DFT results

Na4GeO4 in P-1, Al on Ge's site / r²SCAN with HSE06 band edges (remark: further charges may be stable) / 0–0 transition energy for electron capture starting from charge state 0 2.06 eV / E_rel (e⁻ capture at q = 0) 1.10 eV / mean phonon energy Eph for capture of an electron by the 0 charge state 57 meV / lower limit on the Huang–Rhys factor for electron capture by a center of charge 0 19.2 / classical electron capture barrier ΔEb (initial charge 0) 0.21 eV / peak photon energy emitted if electron capture by the 0 charge state is radiative 0.96 eV
orthorhombic strontium stannate (SrSnO₃) in #63, F at the O position, 4c (0, 0.93, 0.25) / r²SCAN with HSE06 band edges (remark: further charges may be stable) / unpaired electron count at charge +1 0.00 / unpaired electron count at charge 0 1
tetragonal La₂MgPd₂(201) surface in #127, top layer Pd, then La / r²SCAN / work function 2.95 eV
pyrochlore lutetium titanate(100) surface, top layer half a layer of Lu₂Ti₂, then O / r²SCAN / E_surf 2.24 J m-2
Ba(OH)Br in Pnma, (001) surface, ending in Br over BaH, from the bulk band edges / HSE06 / VBM depth below vacuum 7.02 eV
beta-yttrium disilicate, neutral Si-site vacancy, in the silicon-rich limit / r²SCAN / E_f 14.53 eV
monoclinic BiRuO₄(11-1) surface in #15, top layer O, then half a layer of Bi and O, from the bulk band edges / r²SCAN / VBM depth below vacuum 5.01 eV
tetragonal zinc diarsenide (ZnAs₂) in #96, Ge at the As position, 8b position, fractional coordinates 0.17, 0.69, 0.45 / DD-RSH-CAM / (+1/0) donor level above the valence band 0.19 eV / (+1/0) donor level below the conduction band 1.54 eV / (0/−1) acceptor level above the valence band 0.62 eV / (0/−1) acceptor level below the conduction band 1.10 eV
shandite-type Co₃InSnS₂, N at the S position / r²SCAN with HSE06 band edges / unpaired electron count at charge +1 0.00 / unpaired electron count at charge 0 1 / unpaired electron count at charge -1 0.00
4H-silicon carbide in #186, interstitial N neighboring Cl at the C position / r²SCAN (remark: N_i can rearrange into a lower defect) / E_bind (Cl_C⁺¹ + Nᵢ⁻¹ -> (Cl_C–Nᵢ)⁰, isolated defects minus complex) 2.63 eV / E_bind (Cl_C⁰ + Nᵢ⁻¹ -> (Cl_C–Nᵢ)⁻¹, isolated defects minus complex) 2.13 eV
cubic Mg₆GeO₈ in #225, Sb at the Ge position / HSE06 (remark: further charges may be stable) / (+1/−1) transition level above the valence band 5.47 eV / (+1/−1) transition level below the conduction band 0.72 eV
L12 NbRu₃(110) surface, top layer NbRu, then 2 Ru and, on the other side, top layer 2 Ru, then NbRu / r²SCAN / mean surface excess energy per unit area 2.71 J m-2 / average of the principal surface stresses (mean of both faces, tension positive) 2.2 N/m
monoclinic AgMg₂InSe₄ in #8, Li at the Mg position, 2a site (0.23, 0, 0.58), most favorable growth conditions for the defect / r²SCAN+rVV10 with HSE06 band edges / E_form at the VBM (q = +1) 1.14 eV / E_form at the VBM (q = 0) 0.69 eV / E_form at the VBM (q = -1) 0.83 eV
orthorhombic strontium yttrium oxide (SrY₂O₄) in #63, (100)-oriented surface, top layer SrY₂O₄, then SrY₂O₄, from the bulk band edges / HSE06 / VBM depth below vacuum 6.17 eV
La2N in P-3m1 / r²SCAN+rVV10 / theoretical band gap energy Eg of the free-standing monolayer 0.00 eV
orthorhombic SrMg₂Ir(001) surface in #63, top layer Mg, then SrIr / r²SCAN / displacement of surface magnesium atoms away from the middle of the slab -0.08 angstrom
zinc-blende aluminum arsenide, Sn interstitial migration, charge state 0 / RPA+ on HSE06's orbitals / migration energy for three-dimensional diffusion 0.79 eV
B20 RhSn, Rh_Sn–Sn_Rh double antisite, charge: 0 / r²SCAN / formation energy of a pair of neighbouring anti-site defects 3.50 eV
cubic HoCu₄Ag(110) surface in #216, top layer half a layer of Cu, then HoCu₂Ag / r²SCAN / work function 4.16 eV
triclinic In(SeO₃)(OH) in #2, H-site vacancy, atomic position 2i: 0.16, 0.24, 0.39 / HSE06 / (+2/+1) double donor level above the valence band 0.38 eV / (+2/+1) double donor level below the conduction band 4.79 eV / (+1/0) donor level above the valence band 1.26 eV / (+1/0) donor level below the conduction band 3.91 eV / (0/−1) acceptor level above the valence band 2.07 eV / (0/−1) acceptor level below the conduction band 3.09 eV
monoclinic Sc₆Te₂Se in #12 / r²SCAN / theoretical band gap including spin-orbit coupling 0.00 eV
Egyptian blue (CaCuSi₄O₁₀), (102)-oriented surface, top layer O, then O and Cu / r²SCAN / sphere-integrated magnetic moment of the topmost copper atoms 0.54 Bohr magnetons
orthorhombic Cu₂CdSiTe₂Se₂ in #42, Ni at the Cu position, at the defect's most favorable μ limit / r²SCAN+rVV10 with HSE06 band edges / E_form at the VBM (q = +1) 0.63 eV / E_form at the VBM (q = 0) 1.12 eV / E_form at the VBM (q = -1) 2.35 eV
Cu2CdGeTe2Se2 in Fmm2, F on Se's site / HSE06 / (+1/0) donor level above the valence band 0.59 eV / (+1/0) donor level below the conduction band 0.02 eV